Calculated properties

r2SCAN run on an extra He atom in amorphous TiN, in one cell, at the highest saddle of the easiest endless path, with nearby atoms Ti 1.86, Ti 1.91, Ti 2.22, Ti 2.27 Å away (remark: a learned potential made the glass; no mode is imaginary here, as the unstable one also moves the host) finished: vibration frequency of the softest of the three helium modes in a static host = 166 cm^-1, median of the three helium vibration frequencies in the frozen-host approximation = 382 cm^-1, vibrational frequency ν_max of He (highest of 3 modes, fixed host) = 794 cm^-1